Q: What does r²SCAN0 give for CsRbAuCl [#216]?
A: The calculated E_gap is 4.8 eV.